First-principles data

compound & space group & system & method & isotropic ¹³C hyperfine coupling constant [MHz] & dipolar part of the ¹³C hyperfine interaction, (A∥ − A$_{iso}$)/2 [MHz] & Voronoi atomic spin population ρ [electrons] \\
\hline
4H-SiC & P63mc & Sc on Si's site next to interstitial O, 4H polytype, charge 0, spin 1/2, on the quasi-cubic site of Si, about Cs symmetry, nucleus: C with 1 O at 1.36 Å, 2 Si at 1.83 Å and 1 Sc at 2.42 Å, with the most spin & PBEsol on HSE06 geometries & 45.2 & 50.4 & 0.510 \\
carbon (C) & Fd$\bar{3}$m & complex of substitutional Ge and substitutional S, charge -1, spin 1/2, about Cs symmetry, nucleus: C with 4 C at 1.53 to 1.55 Å, 2.36 Å from the atom with the most spin, mean of 2 alike & DD-PBE0 on HSE06 geometries & 25.5 & 1.18 & 0.018 \\